Simulation summary

We ran r²SCAN+rVV10 on the reaction O-MoCl4* + H2O2 → O-MoCl3(OOH)* + HCl (co-reactant's ligand exchange; following O-H* + MoCl5 → O-MoCl4* + HCl; the grafted Mo is bonded to one O of the surface) on α-cristobalite SiO2(101) with 4.9 single Si-OH groups per nm² (1.63 nm² cell) and found that its zero-point correction to the adsorption energy before reaction is 0.10 eV.